Simulation summary

Within G0W0@r²SCAN, trigonal BSO4F (P3) is found to have a theoretical minimum direct band gap (G0W0+SOC) of 11.56 eV and a theoretical ΔEg (direct minus fundamental, SOC-corrected G0W0) of 0.23 eV.

Within G0W0@r²SCAN (with r²SCAN's spin-orbit coupling added), tetragonal ordered In0.5Al0.5P (P-4m2) is found to have a theoretical minimum direct band gap (G0W0+SOC) of 2.66 eV and a theoretical ΔEg (direct minus fundamental, SOC-corrected G0W0) of 0.26 eV.

triclinic Li2Cd3GeTe3Se2S (P1) was studied in G0W0@r²SCAN (with r²SCAN's spin-orbit coupling added), where its theoretical minimum direct band gap (G0W0+SOC) equals 1.97 eV.

cubic CsAlO2 (Fd-3m) was studied in G0W0@r²SCAN (with r²SCAN's spin-orbit coupling added), where its theoretical minimum direct band gap (G0W0+SOC) equals 7.45 eV and its theoretical ΔEg (direct minus fundamental, SOC-corrected G0W0) equals 0.00 eV.